Simulation summary

| formula | case | method | remark | result |
|---|---|---|---|---|
| the aqueous reaction Si(OH)3(N(CH3)2) + H2O → CH3(NHCH3) + Si(OH)4 | undissociated molecules at 1 mol/L in pure water, no explicit solvent | LC-ωPBE-D3(BJ)/SMD//B3LYP-D4 | checked against only a few measurements | reaction Gibbs energy ΔrG at 25 °C -58.7 kJ mol⁻¹ |
| aqueous substitution reaction between H3PO4 and Si(OH)3(OHf(OH)3) yielding Si(OH)3(OP(O)(OH)2) and Hf(OH)4 | undissociated molecules at 1 mol/L in pure water, no explicit solvent | ωB97M-V/SMD//B3LYP-D4 | checked against only a few measurements | reaction Gibbs energy ΔrG at 25 °C 22.6 kJ mol⁻¹; ΔrE (electronic) 22.2 kJ mol⁻¹ |
| aqueous-phase reaction between H2O and GeCl3(OGeH3) forming GeH3(OH) and GeCl3(OH) | undissociated molecules at 1 mol/L in pure water, no explicit solvent | ωB97M-V/SMD//B3LYP-D4 | checked against only a few measurements | reaction Gibbs energy ΔrG at 25 °C 4.1 kJ mol⁻¹; ΔrE (electronic) 17.9 kJ mol⁻¹ |
| the aqueous reaction HF + GeH2(SiH3)2 → GeH2F(SiH3) + SiH4 | undissociated molecules at 1 mol/L in pure water, no explicit solvent | DLPNO-CCSD(T)/CBS//B3LYP-D4 plus ωB97M-V/SMD solvation | checked against only a few measurements; the continuum hydrates HF too weakly | reaction Gibbs energy ΔrG at 25 °C -23.0 kJ mol⁻¹ |